Crystal & Space group & System & Method & Result \\
\hline
ZrSiO$_4$ & I4$_1$/amd & pair made of a fluorine atom occupying an oxygen lattice site and a nitrogen atom occupying an oxygen lattice site, net charge +1, electron spin 1/2, roughly Cs local symmetry & r2SCAN on HSE06 geometries & total net spin on fluorine atoms 0.00 electrons; total net spin on nitrogen atoms 0.85 electrons; total net spin on oxygen atoms 0.15 electrons; total net spin on silicon atoms 0.01 electrons; total net spin on zirconium atoms -0.02 electrons \\
tetragonal rutile SnO$_2$ & - & pair made of a fluorine atom occupying an oxygen lattice site and a nitrogen atom occupying an oxygen lattice site, q = +1, S = 1/2, approximately C_2v symmetry & HSE06 & total net spin on fluorine atoms 0.00 electrons; total net spin on nitrogen atoms 0.94 electrons; total net spin on oxygen atoms 0.09 electrons; total net spin on tin atoms -0.02 electrons \\